DFT results

Crystal, Symmetry, System, Method, Remark, Result
AgV2O6, P-1, -, "HSE06, on the structure from r2SCAN", -, electronic part of the relative permittivity (ε_el) 6.88
ScAg3, Pmmn, (1 0 0) face, r²SCAN, -, workfunction 4.09 eV
BaTiOF4, Pca21, -, HSE, -, electronic part of the relative permittivity (ε_el) 2.57; lowest zone-center optical phonon frequency 32 cm-1; maximum phonon frequency ω_max at Γ (with NAC) 924 cm-1
Sc4In3Al, P4/mmm, -, vdW-DF-cx, -, ρ_calc 5.45 g/cm3; decomposition energy (negative if stable) 4 meV per atom; electronic DOS g(E_F) 0.66 per eV per atom
BaY2(SeO3)4, P-1, "gap: HSE06, wavelength: 589, thickness: 500", "r2SCAN with independent particles and HSE06's gap, at 589 nm", -, refractive index at 589 nm (for photon energies below the direct gap) 1.783; double refraction at 589 nm (if that is longer than the direct-gap wavelength) 0.109
chalcopyrite zinc silicon arsenide, -, -, r²SCAN, -, "largest eigenvalue of κ_lat (r2SCAN, phonon BTE, T = 300 K) 22.60 W/(m·K); ratio of polycrystalline to single-crystal lattice thermal conductivity for 50 nm grains at 300 K in r2SCAN 26.5 %"
BaLa2PtO5, P4/mbm, -, r²SCAN, -, bulk modulus B_0 125 GPa
HoFeCo, Imma, (0 0 1) face, r²SCAN, -, workfunction 3.24 eV
CaCo3V4O12, Im-3, -, r²SCAN, -, modulus of rigidity (G) 105 GPa; elastic modulus 271 GPa
BaAuSn3, I4mm, -, "Meep, on r2SCAN", -, wire-grid polarizer extinction ratio at 365 nm 28.9 dB; wire-grid transmittance T at λ = 365 nm 69 %
ZnAs2, I4122, -, r2SCAN+rVV10, -, "largest eigenvalue of κ_lat (r2SCAN, phonon BTE, T = 300 K) 6.78 W/(m·K)"
Cu(IO3)2, P21, -, r2SCAN+U+rVV10, -, bulk modulus B_0 43 GPa
Cu4MnTe4, C2/m, -, r²SCAN, the magnetic order is undecided, net spin moment 0.46 Bohr magnetons per atom
BiScO4, P2/c, -, r²SCAN, -, "largest eigenvalue of κ_lat (r2SCAN, phonon BTE, T = 300 K) 12.41 W/(m·K)"
Ge3Sb4O12, I-43d, -, Slack's formula on r2SCAN's elastic constants, -, lattice thermal conductivity at 300 K from the Slack model 5.1 W/(m·K)
KBO2, R-3c, -, evGW0, -, theoretical band gap E_g 8.16 eV
Tl2Cd2TeO6, C2/m, -, HSE, -, theoretical E_g^dir 2.69 eV; theoretical SOC-corrected band gap 2.17 eV; ρ_calc 7.73 g/cm3; decomposition energy (negative if stable) 37 meV per atom
Ca2HgSe3, Cc, -, r2SCAN+rVV10, -, net spin moment 0.00 Bohr magnetons per atom
MgZn2S3, Cmc21, temperature: 300, HSE, -, "component of the lattice thermal conductivity tensor along c at 300 K (DFT-HSE06, BTE) 16.65 W/(m·K)"
Li2Ni2Si, R-3m, -, r²SCAN, -, modulus of rigidity (G) 63 GPa; elastic modulus 147 GPa
otavite (cadmium carbonate), -, -, r2SCAN+rVV10, -, modulus of rigidity (G) 37 GPa; elastic modulus 99 GPa
SnTe3, P4/mmm, -, "r2SCAN, intrinsic part, bands filled at 300 K", -, "σ_SH (r2SCAN, spin ∥ spin current) 4 ħ/e S/cm; spin Hall conductivity (r2SCAN) -69 ħ/e S/cm"
Sr3CdO4, Pm-3m, -, HSE, -, theoretical band gap E_g 1.89 eV
CsHgI3, Pmma, -, G₀W₀@r2SCAN (with r2SCAN's spin-orbit coupling added), -, "smallest direct bandgap in single-shot GW (G₀W₀) with spin–orbit effects 2.99 eV; theoretical ΔE_g (direct minus fundamental, SOC-corrected G0W0) 0.00 eV"
Sc3In3Se7, P21/m, "temperature: 300, mass of: Sc, mass: 114.8", "Boltzmann equation in PET-MAD, on a structure that the potential relaxed and DFT didn't, with Sc's mass set to 114.8", -, "coherence fraction κ_C/κ_L at 300 K (MLIP, BTE, one element's mass changed) 18.00 %; MLP-BTE ratio of four-phonon to total scattering for heat-conducting modes at T = 300 K, with the mass of one atomic species altered 13.0 %; Λ_50 at 300 K (phonon BTE, MLIP, mass of one element changed) 11.0 nm; phonon BTE thermal conductivity in the a direction at 300 K from an ML potential with a modified mass for one atomic species 0.73 W/(m·K); MLIP-based phonon thermal conductivity in the b direction at 300 K from Boltzmann transport theory with one element's mass artificially altered 1.51 W/(m·K); c-axis lattice thermal conductivity κ_l at T = 300 K from Boltzmann transport with a machine-learning force field (MLFF) and a modified mass for one atomic species 0.52 W/(m·K)"
LaNb3O9, P21/m, -, r²SCAN, -, "a-axis lattice thermal conductivity at 300 K (r2SCAN, phonon BTE) 1.39 W/(m·K); component of the lattice thermal conductivity tensor along b at 300 K (DFT-r2SCAN, BTE) 2.06 W/(m·K); lattice thermal conductivity κ_L in the c direction at 300 K from the phonon BTE with the r2SCAN functional 1.47 W/(m·K); phonon mean free path at 50% cumulative lattice thermal conductivity at 300 K (BTE, r2SCAN) 4.5 nm; isotopically pure average lattice thermal conductivity at 300 K (r2SCAN, BTE) 1.62 W/(m·K); τ_4ph⁻¹/τ_tot⁻¹ for heat-carrying modes (r2SCAN-BTE, T = 300 K) 15.4 %"
Ag2B2SeS3, C2, -, r²SCAN, -, ΔH_f -0.28 eV per atom
LaTe3, Cmcm, -, rev-vdW-DF2, -, ΔH_f -1.10 eV per atom
CaPd6Sb4, P-6m2, (11-21) surface, r²SCAN, -, surface energy 0.84 J/m^2
Ru2SiB2, Cmmm, -, r²SCAN, -, atomic volume 10.2 Å³/atom
Cu2CdSnSe2S2, C2, -, r2SCAN+rVV10, -, atomic volume 22.5 Å³/atom
BiMoO4, Cmcm, -, HSE, -, net spin moment 0.08 Bohr magnetons per atom